Computed values

crystal; space group; functional; ΔE_f [eV atom⁻¹]
orthorhombic MoWN2; Pmm2; PBEsol; -0.41
half-Heusler NiHfSi; -; SCAN; -0.88
cubic Cu3SbTe4; P-43m; PET-OMAD-S (machine-learned potential); 0.05
trigonal NbTaN; P3m1; PET-OMat-S (machine-learned potential); -0.82